Calculated properties

DFT-PBEsol predicts that La3PSe2 [C2/m, no. 12] has a volume of 27.1 Å³/atom. DFT-PBEsol predicts that Cs2NiCl5 (100) [I4mm, no. 107] (10.8 Å film) has a surface energy of 0.13 J/m2. DFT-PBEsol predicts that Hg substituting for Ga (5-fold site) in La2Pt4Ga3Si [C222] (1 in 9) has a substitution energy of 1.24 eV. DFT-PBEsol predicts that an Au-for-Ag substitution in La4Pt3Ag [Pmm2, no. 25] (1 in 4) has a density of states within about 0.4 eV of the Fermi level of 0.773 states/eV per atom. optB88-vdW gives a neutral Mo vacancy in Mo6PtGa [Pm-3] (32-atom cell) a density of states within about 0.4 eV of the Fermi level of 0.798 states/eV per atom. DFT-r2SCAN gives a neutral Te vacancy (site 1 of 3) in Sr6SeTe5 [C2/m] (36-atom cell) a net spin moment of the cell of 0.000 μB and a largest spin moment on one atom of 0.000 μB. DFT (LDA) predicts that a Nb-for-Ti substitution (8-fold site) in Cs4Ti3S14 [C2/c, no. 15] (1 in 6) has a net spin moment of the cell of 1.001 μB and a largest spin moment on one atom of 0.341 μB. rev-vdW-DF2 predicts that BaPdGe (110) [P213, no. 198] (14.3 Å film) has a work function of 2.68 eV. DFT-HSE06 gives Mg2TiGeN4 [Pmn21, no. 31] a volume of 12.0 Å³/atom. optPBE-vdW predicts that Ti2RuNiGe2 (110) [Pmn21, no. 31] (9.7 Å film) has a work function of 4.38 eV. MACE-MPA-0 (machine-learned potential) predicts that an In-for-Sn substitution in CaCuSn [Pnma, no. 62] (1 in 8) has a substitution energy of 0.52 eV. DFT-PBEsol gives CsTlTe [P3m1, no. 156] a lowest optical phonon at the zone centre (negative if imaginary) of 57.02 cm⁻¹. rev-vdW-DF2 gives HfZr2Pt2Se10 [C2/m, no. 12] an energy of mixing from Hf3Pt2Se10 and Zr3Pt2Se10 in the C2/m structure of -0.081 meV/atom. DFT-r2SCAN predicts that a neutral Al-site vacancy (next to 2 Al, 8 Cu and 1 Ni) in NiCu5Al4 [Cm, no. 8] (30-atom cell) has a mean outward shift of the defect site's first shell of neighbours of -0.016 Å and a largest shift of a host atom of 0.155 Å. PBEsol+DMFT predicts that WMo2O6 (001) [P42/mnm, no. 136] (12.1 Å film) has a calculated band gap of 0.00 eV. DFT-PBEsol gives CaCoMnGe2 (100) [I-4m2, no. 119] (5.9 Å film) a surface energy of 1.61 J/m2. TPSS predicts that neutral Zr on the Hf site in ordered Hf0.5Zr0.5 [P-6m2, no. 187] (under +3% of biaxial strain in the (0001) plane, 36-atom cell, Hf-rich) (remark: doubtful: it includes the strain energy of another functional's geometry) has a formation energy of -0.03 eV. mBEEF gives a neutral Cu-site vacancy (site 2 of 2) in Cu6ZnGa [P-6m2, no. 187] (24-atom cell, from the pure elements) (remark: doubtful: it includes the strain energy of another functional's geometry) a formation energy of 0.78 eV. SOGGA gives a Cl-for-F substitution in MgTl2MnF6 [Fm-3m, no. 225] (1 in 18) (remark: doubtful: it includes the strain energy of another functional's geometry) a substitution energy of 2.47 eV. BEEF-vdW predicts that neutral As on the Ir site in LaIrAs2 [R-3m, no. 166] (32-atom cell, from the pure elements) (remark: doubtful: it includes the strain energy of another functional's geometry) has a formation energy of 2.72 eV. HISS gives Zn2SnAs3 (010) [Cc, no. 9] (12.2 Å film) a density of states within about 0.2 eV of the Fermi level of 0.312 states/eV per atom. DFT-r2SCAN gives the (010) surface of Sc7Co2S2 [Imm2] (13.5 Å film) a density of states within about 0.2 eV of the Fermi level of 0.869 states/eV per atom. DFT-HSE06 gives the (101) surface of NbRh5In4 [P4/mmm] (11.9 Å film) a calculated band gap of 0.00 eV. PET-OMat-S (machine-learned potential) predicts that a Sn-for-In substitution in U2Ir2In [P4/mbm, no. 127] (1 in 6) has a substitution energy of -0.40 eV.